{"compound": "PrMnRhSi2", "space_group": "I-4m2", "method": "PBEsol+DMFT at 600 K with a fixed double counting, paramagnetic", "remark": "4f levels left out; 4f moments left out", "paramagnet's gap by DMFT [eV]": 0.0, "largest instantaneous local moment along one axis by DMFT [μB]": 3.19, "paramagnet's largest lasting local moment along one axis by DMFT [μB]": 2.88}
{"compound": "MnPd4", "space_group": "I4/m", "system": "(121) surface", "method": "DFT-r2SCAN", "work function [eV]": 4.92}
{"compound": "(013) paraelectric K₂SeO₄ surface", "method": "DFT-r2SCAN", "surface energy [J/m2]": 0.32}
{"compound": "monoclinic Gd₂HgO₄", "space_group": "C2/m", "method": "DFT-HSE06", "volume [Å³/atom]": 15.6}